Simulation summary

dissociation of adsorbed CH<sub>3</sub>CH<sub>2</sub>OH into CH<sub>2</sub>CH<sub>2</sub>OH* and H* on Ru(0001) bearing 1.3 2,4-dimethylpentadienyl per nm², 1.59 nm² cell, dmpd: 2,4-dimethylpentadienyl
functional: r2SCAN+rVV10//rev-vdW-DF2
remark: the same calculation in rev-vdW-DF2 missed its lab check on clean surfaces' barriers; the clean surface's cell may differ in width
transition-state destabilisation relative to the clean surface, both energies referenced to the gas (positive = less stable): 0.21 eV

Mo(CH<sub>2</sub>CHCH<sub>2</sub>)<sub>3</sub>(CH<sub>2</sub>CHCH)* → Mo(CH<sub>2</sub>CHCH<sub>2</sub>)<sub>3</sub>* + CH<sub>2</sub>CHCH* on Mo(110) precovered with 9.1 O atoms/nm², simulation cell of 1.75 nm² in the surface plane
functional: rev-vdW-DF2
remark: this method missed its lab check on clean surfaces' barriers; the clean surface was searched harder than the layer; the clean surface's cell may differ in width; the clean surface's value is doubtful
transition-state destabilisation relative to the clean surface, both energies referenced to the gas (positive = less stable): 2.22 eV

Rh(CH<sub>2</sub>CHCH<sub>2</sub>)<sub>3</sub>(a) → Rh(CH<sub>2</sub>CHCH<sub>2</sub>)<sub>2</sub>(a) + CH<sub>2</sub>CHCH<sub>2</sub>(a) on Rh(211) precovered with 7.3 × 10¹⁴ CO/cm², simulation cell of 1.78 nm² in the surface plane
functional: optB88-vdW//rev-vdW-DF2
remark: the same calculation in rev-vdW-DF2 missed its lab check on clean surfaces' barriers; it binds differently on the clean surface; the clean surface's value is doubtful
transition-state destabilisation relative to the clean surface, both energies referenced to the gas (positive = less stable): 1.49 eV

reaction Co(tmeda)Cl2* → Co(CH3N(CH2)CH2CH2N(CH3)CH3)Cl2* + H* on Co/Si-terminated CoSi(100) precovered with 2.6 N(CH3)2 per nm², 1.56 nm² cell, tmeda: tetramethylethylenediamine
functional: rev-vdW-DF2
remark: this method missed its lab check on clean surfaces' barriers; the barrier may be far too high, as the path may not begin at the reactant's lowest pose; the clean surface was searched harder than the layer; it binds differently on the clean surface
transition-state destabilisation relative to the clean surface, both energies referenced to the gas (positive = less stable): 1.86 eV

reaction Cu(dmap)2* → Cu(CH3N(CH3)CH2CH(CH2)O)(dmap)* + H* on Al-terminated θ-CuAl2(001) precovered with 1.6 dmap per nm², 1.83 nm² cell, dmap: 1-dimethylamino-2-propoxide
functional: RPBE//rev-vdW-DF2
remark: the surface itself rearranges; the layer rearranges into a higher form than its reference, and a lower one may exist; it binds differently on the clean surface
transition-state destabilisation relative to the clean surface, both energies referenced to the gas (positive = less stable): 2.01 eV

reaction Ir(MeCp)(cod)* → Ir(cyclo[C(CH2)CHCHCHCH])(cod)* + H* on Ir(211) precovered with 5.5 H per nm², 1.82 nm² cell, cod: 1,5-cyclooctadiene
functional: rev-vdW-DF2
remark: this method missed its lab check on clean surfaces' barriers; the barrier may be far too high, as the path may not begin at the reactant's lowest pose; it binds differently on the clean surface
transition-state destabilisation relative to the clean surface, both energies referenced to the gas (positive = less stable): 1.56 eV